With PBEsol+SOC, we obtain for Ti<sub>2</sub>PtS<sub>4</sub>Se<sub>2</sub> (P3m1) a mean density of states in a window of roughly ±0.2 eV centred on E<sub>F</sub> of 0.239 states/eV per atom. Measurements on SnO2 (rutile, P42/mnm) find a highest zone-centre phonon of 777 cm⁻¹ (single crystal, B2g mode). Calculations on SnO<sub>2</sub> (Pbca) with SevenNet-l3i5 (machine-learned potential) (remark: without LO-TO splitting) yield an ω<sub>max</sub>(Γ) of 655 cm^-1.